Calculated properties

dehydrated a-SiO2 surface carrying free OH groups (1.4 per nm²) alongside strained, exposed Si atoms, C atom (bonded to O and 2 C) of intact adsorbed acetone, adsorption density 0.69 nm⁻² | r2SCAN ΔSCF on r2SCAN+rVV10 geometries (remark: not checked against measurements; one small patch, and a learned potential made the glass; the surface is metastable, as it has a lower form; at best metastable, as a reacted form is lower; less sure, as electrons probably drifted into a level that the hole pulls down) | core-level C 1s binding-energy shift (relative to C bonded to O and 2 C in gaseous acetone): 1.11 eV | final-state (screening) part of the C 1s shift (relative to C bonded to O and 2 C in gaseous acetone): -1.88 eV
pristine Ru(0001), C atom (in CH3Ga; bonded to 3 H and Ga) of reacted GaMe3 (split into CH3Ga (on Ru) and 2 × CH3 (on Ru)), adsorption density 0.99 nm⁻² | RPBE ΔSCF on r2SCAN+rVV10 geometries (remark: not checked against measurements; other products may be lower) | chemical shift ΔEb of the C 1s core level, vacuum-referenced by adding the adsorbate-free surface's work function, relative to C bound to 3 H and Ga in an isolated Ga(CH3)3 molecule: -0.89 eV